DFT results

Vanadium at the silicon position in TaSi2 (P3112) (1/18 substitution) was studied in r2SCAN+SOC, where its ΔE_sub equals 1.24 eV.
Within HSE06, a (100) slab of GaB4As5 (Imm2) (6.9-Å-thick slab) is found to have an E_vac − E_VBM of 5.66 eV.
Er_Nb in AlB2-type NbB2 (P6/mmm) (1/8 substitution) was studied in r2SCAN+SOC, where its N(E) within ~0.4 eV of EF equals 0.322 states/eV per atom, its total magnetization of the cell equals 2.565 μB, its largest on-site spin moment equals 2.701 μB and its magnitude of the largest atomic orbital magnetic moment equals 0.867 μB.
Within LDA, B substituting for Al in AlSb (F-43m) (1 in 27) (remark: doubtful: it includes the strain energy of another functional's geometry) is found to have a ΔE_sub of 2.03 eV.
Within MS-B86bl, the (101) surface of MgTaN2 (I41/amd) (7.7 Å film) (remark: doubtful: it includes the strain energy of another functional's geometry) is found to have an E_surf of 2.04 J m⁻².
Mo_Ag (5-fold site) in Ag6GeSO8 (I41/amd) (1/12 substitution) was studied in r2SCAN (remark: doubtful: the run may have ended in a false, metastable or unconverged electronic or spin state), where its total magnetization of the cell equals 1 μB and its largest on-site spin moment equals 0.517 μB.
Within SOGGA, the (100) surface of CoTi2Ge2 (P4/mbm) (12.1 Å film) (remark: doubtful: it includes the strain energy of another functional's geometry) is found to have an E_surf of 2.20 J m⁻².
Within r2SCAN, Ti4CoAg (P4/mmm) is found to have a N(E) within ~0.2 eV of EF of 0.582 states/eV per atom, a spin polarization near the Fermi level of 7.27 % and a largest on-site spin moment of 1.177 μB.
A (10-11) slab of In2Te3 (R-3c) (6.1-Å-thick slab) was studied in PBEsol, where its CBM depth below vacuum equals 4.63 eV.
Within HISS+SOC, a nanosheet of HfZrS4 (C2/c) (2-layer stack) is found to have a CBM depth below vacuum of 5.08 eV.
Within PET-OMat-S (machine-learned potential), a neutral Ga-on-Sb antisite (site 1 of 2) in Ga2PSb (P1) (32-atom cell, from the pure elements) is found to have an E_f of 1.06 eV.
V_Cd^{0} (site 2 of 2) in YCd2BiO6 (R3) (relative to the pure elements, supercell of 30 atoms) was studied in HSE06 (remark: doubtful: it includes the strain energy of another functional's geometry), where its E_f equals 6.03 eV.
Within r2SCAN, a (110) slab of IrGaGe2 (Cmcm) (10.7-Å-thick slab) is found to have a WF of 4.51 eV.
Within HISS, a (010) slab of Pb4SnSe2Te3 (Imm2) (12.6-Å-thick slab) (remark: doubtful: the k-points may have missed a band edge, or a crossing of bands) is found to have a calculated VBM–CBM gap of 1.51 eV.
Within HSE06, the (100) surface of NbWMo4 (Cmm2) (7.9 Å film) is found to have a N(E) within ~0.2 eV of EF of 0.665 states/eV per atom.
Within r2SCAN, Sn4Ge10SiC (P1) is found to have a volume per atom of 23.8 Å³ per atom.
I_Br in a sheet of C3NH5Br (1/4 substitution) was studied in r2SCAN (remark: doubtful), where its CBM depth below vacuum equals 2.95 eV.
V_Hf^{0} in HfZrSbAs (P-6m2) (supercell of 32 atoms) was studied in r2SCAN, where its N(E) within ~0.4 eV of EF equals 0.414 states/eV per atom.
Within r2SCAN, a (0001) slab of Co4Ni3 (P63/m) (9.9-Å-thick slab) is found to have a mean nearest-neighbour distance of 2.417 angstrom, a slab thickness d between the centres of the outermost atoms of 7.927 angstrom and a smallest interatomic separation of 2.392 angstrom.
Within SCAN+rVV10, a (010) slab of Hf2CuGe (P21/m) (7.5-Å-thick slab) is found to have a N(E) within ~0.2 eV of EF of 0.653 states/eV per atom.
Within vdW-DF2, a neutral C interstitial in TaFePt14 (P4/mmm) (32-atom cell, from the pure elements) (remark: doubtful: it includes the strain energy of another functional's geometry) is found to have an E_f of 3.63 eV.
Fe5Ir (P4/mmm) was studied in r2SCAN+rVV10, where its N(E) within ~0.2 eV of EF equals 0.492 states/eV per atom, its spin polarization near the Fermi level equals -37.23 % and its largest on-site spin moment equals 3.094 μB.
I_Br in CsBrF6 (R-3m) (1/4 substitution) was studied in revTPSS (remark: doubtful: it includes the strain energy of another functional's geometry), where its ΔE_sub equals -3.59 eV.
H_i^{0} in Sc7Hf2 (P-31m) (27-atom simulation cell, Sc-rich chemical potentials) was studied in r2SCAN+SOC, where its E_f equals -0.85 eV.
A (10-10) slab of TiNbSi (P-62m) (17.6-Å-thick slab) was studied in HSE06, where its WF equals 4.10 eV.
NiCuSn6 (R-3) was studied in PBEsol (remark: doubtful), where its N(E) within ~0.2 eV of EF equals 0.371 states/eV per atom.
Within MACE-MPA-0 (machine-learned potential), a (010) slab of Ru3CoNi2 (Cm) (5.2-Å-thick slab) is found to have an E_surf of 2.51 J m⁻².
Sc_Hf in Hf2Zr3TiN6 (C2/m) (1/6 substitution) was studied in r2SCAN, where its ΔE_sub equals -0.79 eV.
V_Se^{0} (site 1 of 3) in Hg3Se2Te (Pmm2) (relative to the pure elements, supercell of 24 atoms) was studied in PBEsol, where its E_f equals 1.77 eV.
Sc2RuCo (P4/mmm) was studied in PBEsol, where its single-crystal elastic constant C33 equals 253.7 GPa, its single-crystal elastic constant C44 equals 55.14 GPa, its Poisson's ratio from the Hill-averaged bulk and shear moduli equals 0.302, its longitudinal sound velocity vl (polycrystalline) equals 5.811 km s⁻¹, its vt (polycrystal) equals 3.097 km s⁻¹ and its θD^el equals 415.8 K.
Within WC, Na4MgZnCl4Br4 (Immm) (remark: doubtful: it includes the strain energy of another functional's geometry) is found to have a formation enthalpy of -1.73 eV atom⁻¹.
W substituting for Nb in NbMnRh6 (P4/mmm) (1 in 4) was studied in PET-OMat-S (machine-learned potential), where its ΔE_sub equals 0.64 eV.